AlHf2Si2 in Immm by PET-MAD-S 1.6 (machine-learned potential) => lowest zone-center optical phonon frequency (negative if imaginary) 90.55 1/cm
YInO2 in P63/mmc by SevenNet-0 (machine-learned potential) (remark: doubtful: it relaxed to a cell whose proportions differ from the given one's by over 8%) => lowest zone-center optical phonon frequency (negative if imaginary) -40.09 1/cm
ZnAu2CaSr in Imm2, uniaxial [001] strain of +2% by PET-MAD-S 1.6 (machine-learned potential) => lowest zone-center optical phonon frequency (negative if imaginary) 55.60 1/cm
Mg3MoP4 in Pmn21 by GGA-PBEsol => lowest zone-center optical phonon frequency (negative if imaginary) 45.06 1/cm